Calculated properties

At the r²SCAN+rVV10//rev-vdW-DF2 level, the reaction 5/4 [Al(N(CH3)2)3]2(g) + NiCp(NO)(g) + 1/10 H2(g) → NiAl(s) + 1/2 Al(N(CH3)2)3(g) + AlCp(g) + 3/5 HN(CH3)2(g) + 27/5 CH3NCH2(g) + NH3(g) + H2O(g) (remark: this method missed its lab check, putting depositions too far uphill) shows an electronic energy change of the reaction, ΔE of 7.33 eV, a free energy change of the reaction at 200 °C, 1 bar of each gas of 0.97 eV, a free energy change of the reaction at 300 °C, 1 bar of each gas of -0.23 eV and a free energy change of the reaction at 400 °C, 1 bar of each gas of -1.43 eV.